Calculated properties

ZrIn3 [I4/mmm], r2SCAN structure / GGA-PBEsol / Sharvin conductance per unit area through the (001) plane 0.245 ×10¹⁵ S/m² / Sharvin conductance per unit area through the (100) plane 0.385 ×10¹⁵ S/m² / Sharvin conductance per unit area through the (110) plane 0.389 ×10¹⁵ S/m² / Sharvin conductance per unit area through the (101) plane 0.380 ×10¹⁵ S/m² / Sharvin conductance per unit area through the (111) plane 0.385 ×10¹⁵ S/m²